B$_{2}$NAs (P-4m2), at 7.5 gigapascals by HSE06 => calculated electronic band gap 0.85 eV
ScInO (R-3m) by PBEsol => calculated electronic band gap 0.00 eV
TaMoZn$_{4}$ (F-43m), in the ZrMoZn$_{4}$ lattice by AM05 => calculated electronic band gap 0.00 eV
ordered In$_{0.25}$Al$_{0.75}$As (P-43m), uniaxial strain ε = -1.6% along [001] by HSE06 => calculated electronic band gap 2.07 eV